First-principles data

| crystal | system | method | remark | result |
|---|---|---|---|---|
| Si substituting for Al at the Σ5 (210)[001] symmetric tilt grain boundary in L12 Al3Sc | substituting for Al 2.2 Å from the boundary plane, one solute atom per 1.12 nm² | r²SCAN | not checked against measurements | energy of the segregated solute minus that of the solute on a substitutional site in bulk Al₃Sc -0.52 eV |
| copper substituted for aluminum at the coincidence interface of Al₃Sc(111) and oxygen-terminated alpha-quartz SiO₂(0001) | solute on the most compressed Al site, one per 0.87 nm², 3:4 cell match, 30° rotation, SiO₂ strain 1.7% and 1.7% | r²SCAN | not checked against measurements; an idealized interface, with no sites tried inside the SiO2; the partner has distorted; a lower structure may exist; the solute relaxes over 1 Å off that site | energy of the segregated solute minus that of the solute on a substitutional site in bulk Al₃Sc 0.36 eV |
| Si replacing Al at the coincidence interface between Al₃Sc(111) and Ti(0001) | one solute atom per 0.87 nm², with Ti strained -1.6% and -1.6% to fit a 1:4 surface-cell match at 0° rotation | RPBE | not checked against measurements; an idealized interface, with no sites tried inside the Ti; a lower structure may exist; a lower, rearranged form isn't counted | energy change on moving the solute from a substitutional site in bulk Al₃Sc to the most stable segregation site -0.44 eV |
| Cl replacing Al at the coincidence heterointerface of Al₃Sc(111) and the N-terminated (0001) face of WC-prototype TaN | solute on the most compressed Al site, one per 0.87 nm², 1:4 cell match, 0° rotation, TaN strain -1.6% and -1.6% | r²SCAN | not checked against measurements; an idealized interface, with no sites tried inside the TaN | energy of the segregated solute minus that of the solute on a substitutional site in bulk Al₃Sc -1.06 eV |